Computed values

At the r²SCAN+rVV10 level, the reaction Ru(EtCp)2 → C14H17Ru* + H* (by C-H scission, on the surface's metal atoms; Ru(EtCp)2 = bis(ethylcyclopentadienyl)ruthenium) at a full inhibitor layer of trimethoxy(propyl)silane (bound by Si(nPr)(OMe)3 → SiC5H13O2* + CH3O*; 1.7 per nm²) on clean (100) surface of TiN (surface cell area 1.78 nm²) (remark: not checked against measurements; from a constrained structure, not a true saddle; other bonds change too) shows an apparent barrier (transition state vs. separated reactants) of 1.47 eV and a ΔE_TS, inhibited minus uninhibited surface, each at its best site of 1.14 eV.
According to LC-ωPBE-D3(BJ)/SMD//B3LYP-D4, the cleavage of the Si–H bond in Si(SiH3)3-H (Si cluster model) by aqueous HF2⁻ (plus 3 explicit H2O, etchant conc. 1 M, proceeding associatively) (remark: this method missed its lab check) has a ΔG_RC relative to isolated reactants (T = 25 °C) of 28.4 kJ/mol, a G_rel of the 1st TS (Si–F formation with 2-fold H transfer, 25 °C, separated reactants as reference) of 77.8 kJ/mol, a Gibbs free energy of the intermediate (adduct) relative to the separated reactants at 25 °C of 72.7 kJ/mol, a Gibbs free energy of TS2 (Si–H bond cleavage with H transfer) relative to the separated reactants at 25 °C of 89.1 kJ/mol and a G_rel of the product complex (25 °C, reference: infinitely separated reactants) of -18.3 kJ/mol.
According to r²SCAN with HSE06 band edges, Si on O's site in YAG (Y3Al5O12) [Ia-3d] (remark: an unsure finite-size correction; the host's gap may be too narrow) has a (6+/4+) charge transition level above the VBM of 2.17 eV, a (6+/4+) charge transition level below the CBM of 4.08 eV, a (4+/2+) charge transition level above the VBM of 3.81 eV and a (4+/2+) charge transition level below the CBM of 2.45 eV.
At the ωB97M-V/SMD//B3LYP-D4 level, transition state 2 for aqueous-phase rupture of the Si–O bond by HF plus H3O⁺ in a Si(OSiH3)(OH)2-OH cluster representing SiO2 (3 further explicit waters, etchant at 1 mol/L, its parts already together, associative path; at this point: Si-O breaks) shows a Wiberg index of the scissile Si–O bond to the leaving group of 0.20, a q_IAO(central Si) of 1.97 e and an IAO atomic charge on the departing O atom of -0.75 e.
At the HSE06 on r²SCAN+rVV10 geometries level, monoclinic (P21/c) HfO2 (clamped to the polar phase's (101) plane at +2% biaxial strain, in its own lowest orientation) (remark: not checked against measurements) shows a computed E_gap of 6.0 eV.
According to RPBE on rescaled r²SCAN geometries, interstitial N in TiSi [Pnma] (under 1 bar of N2, if no compound forms) (remark: not checked against measurements) has a common logarithm of the equilibrium N-to-host atom ratio in solid solution at 100 °C of -16.5, a common logarithm of the equilibrium N-to-host atom ratio in solid solution at 400 °C of -11.1 and a common logarithm of the equilibrium N-to-host atom ratio in solid solution at 800 °C of -8.5.
At the rev-vdW-DF2 on r²SCAN+rVV10 geometries level, one H2O molecule in hydrogenated amorphous silicon carbide (a-SiC:H, 42 at.% H, Si40C44H60 cell) (one cell, at the bottleneck, ring composition Si9C9, d(center–nearest atom, pristine glass) = 1.56 Å, contact d_min = 1.46 Å (H···H)) (remark: not checked against measurements; the glass is a bond-switching model; a lower path may be missing) shows a permeation barrier (highest point on the lowest-barrier path through the glass, relative to the free gas) of 1.17 eV and a bottleneck energy of the easiest diffusion path through the glass, relative to the most stable site of 1.61 eV.
According to PBEsol + Landauer transport, N solute at the Rh Σ5(310)[001] STGB (fcc) (interstitial solute, N/A = 4.38 nm⁻²) (remark: the same calculation in r2SCAN missed its lab check on pure metals' clean boundaries; may not be converged) has a segregation-induced change in GB specific resistance of 0.088 fΩ m², an AR of 0.631 fΩ m², a mean electron reflectance of 59.7 % and a Landauer conductance per unit area of 0.9467 ×10¹⁵ S/m².
According to B3LYP-D4/C-PCM, the second transition state in the aqueous cleavage of the Si-H bond of SiH(GeH3)F-H (a cluster model of SiGe) by HF (3 further explicit waters, etchant at 1 mol/L, associative path; at this point: Si-H breaks and H transfer) has a Si–H distance to the leaving group of 1.756 Å and an absolute value of the imaginary frequency of 956 cm^-1.
According to rev-vdW-DF2, the reaction Si2H6* → 2 SiH3* on Si-terminated NiSi2(111) precovered with 3.3 acac per nm² (1.54 nm² cell, acac: acetylacetonate) (remark: this method missed its lab check on clean surfaces' barriers) has an activation barrier relative to the adsorbed reactant of 1.31 eV, a reverse activation energy relative to the separately adsorbed products of 2.06 eV and an apparent activation energy relative to the gas-phase reactant of 1.01 eV.
At the r²SCAN+rVV10 level, one Ru atom on free-standing monolayer h-BN with a single B vacancy (remark: not checked against measurements; leaving the opening costs more) shows a through-plane migration barrier across the sheet from the landing site of 2.02 eV.
According to transition-state theory on optB88-vdW//r²SCAN+rVV10, (ethylcyclopentadienyl)(pyrrolyl)ruthenium adsorbed on a full inhibitor layer of acetic acid (bound by AcOH + OH* → C2H3O2* + H2O; 3.4 per nm²), less one molecule per cell, on a-SiO2 with an OH site density of 4.1 sites/nm² (surface cell area 1.45 nm²) (remark: not checked against measurements; one patch of a glass that a learned potential made; the slab has a lower form; with estimated vibrations) has an Arrhenius activation energy E_a,des for desorption of the intact molecule, T = 250 °C of 1.19 eV, a log10 of the rate constant for non-dissociative desorption in s⁻¹ at 150 °C of 3.7, a log10 of the rate constant for non-dissociative desorption in s⁻¹ at 250 °C of 6.4 and a log10 of the rate constant for non-dissociative desorption in s⁻¹ at 350 °C of 8.3.
At the RPBE//rev-vdW-DF2 level, Al(CH3)* dissociation into Al* and CH3* on Mo(110) (remark: the saddle is mainly another motion than the bond's breaking) shows an activation barrier relative to the adsorbed reactant of 1.00 eV.
According to scalar-relativistic CCSD(T), an isolated pair of neutral K and Pt atoms (lowest electronic state found, relative to the separate atoms) (remark: not checked against measurements) has a pair potential V(r) at r = 0.9 Å of 234.6 eV.
At the r²SCAN+rVV10 level, pseudomorphic Os/Zr(0001) shows an ε_∥ vs. own hcp (0001) (+ tensile, − compressive) of 18.4 %.
At the a collision-limit estimate on PBE0-D3(BJ) with Lindemann falloff level, the gas-phase reaction Zr(CH3O)(MeCp)2(CH3) → Zr(CH3O)(MeCp)2 + CH3 (remark: not checked against measurements) shows a log₁₀ k_ub (s⁻¹), upper bound at T = 300 °C and p(N2) = 100 Pa of -2.6.
According to r²SCAN + harmonic transition-state theory, a regular O atom near the interface of amorphous HfO2 on amorphous InGaZnO4 (0.0 Å into the amorphous HfO2 from interface 1, total charge +1, reaction: O-H → H on another O, sought towards the channel's middle) (remark: one path at one site in one model; may include a change elsewhere in the stack; only H's modes are counted; no tunnelling; not checked against measurements) has a H/D KIE for the forward step at 125 °C of 3.8, a H/D KIE for the forward step at 400 °C of 2.4, a hydrogen/deuterium rate ratio of the back reaction at 125 °C of 3.7 and a hydrogen/deuterium rate ratio of the back reaction at 400 °C of 2.3.
At the rev-vdW-DF2 level, NH on Ru(0001) with one hcp-hollow O per four surface Ru atoms in a (2×2) arrangement (0.99 intact molecules per nm²) (remark: not checked against measurements) shows a binding energy to the surface (negative if bound) of -4.90 eV.
At the PBE0-D3(BJ)//ωB97X-D3(BJ) level, the gas-phase dissociative electron attachment e⁻ + AuCl(PF3) → Au(PF3) + Cl⁻ (remark: not checked against measurements) shows a 0 K thermochemical threshold energy of 0.98 eV.
According to r2SCAN, monoclinic Pt5Bi8I3 [C2/m] (r2SCAN-relaxed structure, b < c < a) (remark: without dispersion, so weakly bound layers or chains may lie too far apart) has a ⟨v_F⟩ of 5.00 ×10⁵ m/s.
According to binary-encounter-Bethe (BEB) theory on Hartree-Fock orbitals with an ωB97M-V threshold, gaseous c-C4H6F2 (name: 1,1-difluorocyclobutane) (remark: not checked against measurements) has a total ionisation cross section σ_ion for 12 eV electrons of 0.0540 Å², a total ionisation cross section σ_ion for 15 eV electrons of 0.537 Å², a total ionisation cross section σ_ion for 20 eV electrons of 2.15 Å², a total ionisation cross section σ_ion for 30 eV electrons of 5.49 Å², a total ionisation cross section σ_ion for 50 eV electrons of 8.91 Å² and a total ionisation cross section σ_ion for 70 eV electrons of 10.1 Å².
According to ωB97M-V//ωB97X-D3(BJ), bond cleavage in gaseous InHCl2⁻ yielding InHCl⁻ and a neutral Cl atom (remark: not checked against measurements) has a dissociation energy at 0 K of 3.46 eV.
At the HSE06 on r²SCAN geometries level, a Zn atom (bonded to 4 O; 2.66 Å from the defect) at an O vacancy (charge +2; the missing O was bonded to 1 In and 3 Zn; nearest metals Zn at 2.1 Å, In at 2.2 Å, Zn at 2.7 Å, Zn at 2.8 Å and Ga at 3.3 Å) in amorphous InGaZnO4 of low density (5.53 g/cm³) (remark: such values missed their lab check; a learned potential made the glass) shows a ⁶⁷Zn C_Q of 32.4 MHz.
At the LAK + Boltzmann transport with a constant relaxation time level, thiospinel CuIr2S4 [Fd-3m] (r2SCAN structure) (remark: the same calculation in r2SCAN missed its lab check on Hall coefficients for a constant mean free path; the mean Hall coefficient's sign depends on the scattering that is assumed) shows a low-field Hall coefficient R_0 at T = 295 K of -0.424 ×10⁻¹⁰ m³/C.
According to HSE06, an O vacancy in amorphous In-Zn oxide (In:Zn = 1:2) (156-atom sample no. 7, Fermi level at the conduction band minimum, against ½O2) (remark: a learned potential made the glass; not checked against measurements; the highest saddle's energy is only estimated) has a sum of the lowest formation energy and the long-range migration barrier, charge +2 of 2.60 eV.
At the DD-r²SCAN level, interstitial O in 4H-SiC [P63mc] (in its lowest form at each charge) (remark: not checked against measurements) shows a V_rel (q = 0) of 9.8 Å³, a slope of the defect formation energy versus biaxial strain in the (001) plane (tensile positive) for charge state 0 of -51 meV/%, a rate of change of the formation energy with uniaxial-stress tensile strain along [100], q = 0, lowest value over orientations of -36 meV/% and a highest slope of formation energy vs. tensile strain among defect orientations, uniaxial stress along [100], charge 0 of 10 meV/%.
At the rev-vdW-DF2 level, an ordered monolayer of the phosphonic acid C18H39O3P (R-PO(OH)2 → RPO3* + H2, R = octadecyl) on bare W(110) substrate (3.54 molecules per square nanometre, with 1 in the computational cell) (remark: not checked against measurements) shows a reaction energy per molecule relative to the uncoated surface and gas-phase molecules (negative = favorable) of -4.79 eV, a ΔE_rxn per unit area (vs uncoated surface + gas, negative if exothermic) of -17.0 eV/nm² and a surface work function prior to functionalisation of 5.07 eV.
According to r2SCAN, an In atom (bonded to 6 O; 3.92 Å from the defect) at an O vacancy (charge 0; the missing O was bonded to 2 In, 1 Ga and 1 Zn; nearest metals Zn at 1.4 Å, In at 2.3 Å, In at 2.4 Å, Ga at 2.4 Å and Zn at 3.5 Å) in amorphous InGaZnO_x (In/Ga/Zn molar ratio 2/1/1) (remark: not checked against measurements; a learned potential made the glass; it may ionize in a larger cell; with the core hole its sign may differ) has an In 1s XPS binding energy shift (initial-state approximation) referenced to the mean of all In sites in the defect-free film of -0.47 eV and an initial-state chemical shift of the In 1s XPS binding energy from the same atom's defect-free value of 0.03 eV.
At the transition-state theory on optB88-vdW//r²SCAN+rVV10 (no better than guessing on published processes) level, the initial uptake of RuO4 after the inhibitor benzotriazole (100 Pa; a layer with a one-molecule gap in each cell wherever it stays) on TiN(100) (bare) versus OH-terminated a-SiO2 at 4.1 per nm² (under 10 Pa of precursor) (remark: r2SCAN+rVV10 missed its lab check on sticking probabilities; first steps on ideal surfaces, not a film's selectivity; one patch of a glass that a learned potential made; the limits are for a further step that takes 1 s or no time; the slab has a lower form; this approach missed its lab check on selectivity; uptake on SiO2 is rough; uptake on TiN(100) is rough) shows a lower limit of log10(uptake rate on TiN(100) / uptake rate on SiO2) at 150 °C of 2.0, a lower limit of log10(uptake rate on TiN(100) / uptake rate on SiO2) at 250 °C of -0.9, a lower limit of log10(uptake rate on TiN(100) / uptake rate on SiO2) at 350 °C of -0.7, an upper-bound log10 uptake-rate ratio TiN(100)/SiO2 at 150 °C of 14.1, an upper-bound log10 uptake-rate ratio TiN(100)/SiO2 at 250 °C of 3.3 and an upper-bound log10 uptake-rate ratio TiN(100)/SiO2 at 350 °C of 4.8.
At the r²SCAN-D4//ωB97X-D3(BJ) level, the gas-phase reaction MoF6 + Si(CH3)(OSiH3)3 → Mo(CH3)F5 + SiF(OSiH3)3 (second reactant: a molecular model of a methyl; surface modeled: a low-k organosilicate) (remark: not checked against measurements) shows a heat of reaction ΔH at 298 K of -5.2 kJ/mol.
At the PBE0-D3(BJ) level, the gas-phase reaction Si(NMe2)3(OtBu) → Si(NMe2)3 + OtBu (remark: not checked against measurements) shows a bond dissociation enthalpy, ΔH_298 of 480.3 kJ/mol and a molar reaction entropy Δ_rS_m at 298 K and 1 bar of 220 J/(mol K).
According to PBE0-D3(BJ)//ωB97X-D3(BJ) (ωB97X-V for some structures), the reactant complex (RC) for gas-phase formation of MoO(OSiF(OSiH3)2)F3 from MoOF4 and Si(O)(OSiH3)2 (singlet; second reactant: a molecular model of a silanone, which is an Si=O; surface modeled: silica) (remark: not checked against measurements) has a H_rel (298 K, separated reactants as zero) of -79.0 kJ/mol.